crystal  symmetry  case  functional  remark  result
silicon (Si)  -  substitutional gold neighboring interstitial fluorine, charge +1, spin 1/2, about Cs symmetry, nucleus: Si with 3 Si at 2.33 to 2.36 Å and 1 Au at 2.44 Å, 4.18 Å from the atom with the most spin, mean of 2 alike  DD-PBE0 on HSE06 geometries  -  integrated spin magnetization in the atom's Voronoi volume 0.072 electrons
zinc-blende SiGe  F-43m  B on Si's site next to a vacancy of Si, an ordered alloy, charge 0, spin 1/2, about Cs symmetry, nucleus: Ge with 4 Si at 2.40 to 2.41 Å, 4.0 Å from the atom with the most spin, mean of 2 alike  PBEsol on HSE06 geometries  -  integrated spin magnetization in the atom's Voronoi volume 0.030 electrons
α-quartz silica  -  germanium dopant on a silicon site neighboring a nitrogen dopant on an oxygen site, charge +1, spin 1, about C1 symmetry, nucleus: Si with 3 O at 1.58 Å and 1 N at 1.81 Å, 1.81 Å from the atom with the most spin  PBEsol on HSE06 geometries  -  integrated spin magnetization in the atom's Voronoi volume -0.006 electrons
diamond (carbon)  -  substitutional fluorine, charge -1, spin 1, about C3v symmetry, nucleus: F with 1 C at 1.33 Å, part of the defect, 2.02 Å from the atom with the most spin  r²SCAN on HSE06 geometries  -  integrated spin magnetization in the atom's Voronoi volume 0.127 electrons
4H-SiC  P63mc  Cl on C's site next to a vacancy of Si, 4H polytype, charge +2, spin 3/2, on the hexagonal site of Si and the quasi-cubic site of C, about Cs symmetry, nucleus: Si with 4 C at 1.84 to 1.89 Å, 1.84 Å from the atom with the most spin, mean of 4 alike  HSE06  a state with opposed spins is lower; the ground state is unsure  integrated spin magnetization in the atom's Voronoi volume 0.010 electrons; Ns↑ − Ns↓ in the atom's PAW sphere -0.004 electrons; net p-electron spin within the atom's projector augmented-wave sphere -0.008 electrons; integrated d spin density inside the atomic PAW sphere 0.011 electrons
ferroelectric orthorhombic hafnium oxide  -  aluminum dopant on a hafnium site, charge 0, spin 1/2, about C1 symmetry, nucleus: Hf with 7 O at 2.01 to 2.44 Å, 2.44 Å from the atom with the most spin  DD-PBE0 on HSE06 geometries  a lower, rearranged state exists; the electron may be partly the host's own  integrated spin magnetization in the atom's Voronoi volume -0.007 electrons
InGaZnO4  P2/m  Cr on Ga's site, Ga and Zn ordered in rows, charge +2, spin 1/2, about Cs symmetry, nucleus: Cr with 5 O at 1.63 to 2.15 Å, part of the defect and with the most spin  PBEsol on HSE06 geometries  -  integrated spin magnetization in the atom's Voronoi volume 0.914 electrons
rutile tin dioxide  P42/mnm, No. 136  nitrogen dopant on an oxygen site neighboring interstitial hydrogen, charge +1, spin 1/2, about Cs symmetry, nucleus: Sn with 5 O at 2.03 to 2.07 Å and 1 N at 2.13 Å, 2.13 Å from the atom with the most spin  PBEsol on HSE06 geometries  a lower, rearranged state exists  integrated spin magnetization in the atom's Voronoi volume -0.004 electrons
gallium nitride (GaN)  -  vacancy on the gallium sublattice, charge -1, spin 1, about Cs symmetry, nucleus: Ga with 4 N at 1.92 to 1.95 Å, 1.93 Å from the atom with the most spin, mean of 2 alike  r²SCAN on HSE06 geometries  -  integrated spin magnetization in the atom's Voronoi volume -0.004 electrons
beta-silicon nitride  -  vacancy on the silicon sublattice neighboring interstitial oxygen, charge +3, spin 1/2, about C1 symmetry, nucleus: Si with 4 N at 1.72 to 1.83 Å, 2.74 Å from the atom with the most spin  r²SCAN on HSE06 geometries  -  integrated spin magnetization in the atom's Voronoi volume 0.011 electrons
bixbyite yttrium oxide  -  vacancy on the oxygen sublattice, charge -1, spin 1/2, about C1 symmetry, nucleus: Y with 5 O at 2.25 to 2.37 Å, with the most spin  DD-PBE0 on HSE06 geometries  -  integrated spin magnetization in the atom's Voronoi volume 0.263 electrons